Compound, Symmetry, System, Method, Remark, Result
CuZnCr4S8, I-4m2, "neutral Cr vacancy, 28-atom cell, from the pure elements", PBEsol, -, formation energy 3.39 eV
C49-TiSi2, -, "Ag replacing Si (Ag_Si) (12-fold site), 1 of 20 replaced", r2SCAN, -, density of states within about 0.4 eV of the Fermi level 0.299 states/eV per atom
rhombohedral Zn3Hg2Se4Te(010) slab, "R3m, No. 160", thickness t = 6.3 Å, HSE03, -, calculated smallest direct gap 1.788 eV
monoclinic GaInTe3, "P21/c, No. 14", -, HSE06, -, formation energy -0.40 eV per atom
SrScPt2Zn, I-4m2, "neutral Pt interstitial, 25-atom cell, from the pure elements", optB88-vdW, doubtful: it includes the strain energy of another functional's geometry, formation energy 1.20 eV
C49 HfGe2(100) slab, -, thickness t = 7.6 Å, r2SCAN, -, mean distance to the nearest neighbour 2.616 Å; distance between the film's outermost nuclei 6.361 Å; shortest distance between two atoms 2.443 Å
rhombohedral ZnPd4Sc2Y(11-20) slab, "R-3m, No. 166", thickness t = 11.4 Å, HSE06, -, work function 3.55 eV
Y3Fe4Si4, I-43m, "neutral Y-on-Fe antisite, 33-atom cell", HSE06, -, density of states within about 0.4 eV of the Fermi level 0.392 states/eV per atom